Computed values

Q: What does optB88-vdW give for scheelite CaO4W ([001], [110] shear strain component = +0.75%) (remark: doubtful: the cell may not be fully relaxed)?
A: The calculated electronic band gap is 4.18 eV.

Task: estimate the r2SCAN+SOC result for GeHf3O8 (space group P-43m, cubic).
Answer: calculated electronic band gap 4.89 eV

Q: What does hybrid DFT (HSE06) give for greenockite (CdS) (ε_[0001] = +1%, uniaxial)?
A: The calculated electronic band gap is 2.18 eV.
Experiment gives unstrained CdS (wurtzite, P63mc) a band gap of 2.53 eV (300 K).

Task: estimate the OFR2 result for Au2Mg2P4Sr3 (space group P-3m1, trigonal).
Answer: calculated electronic band gap 0.00 eV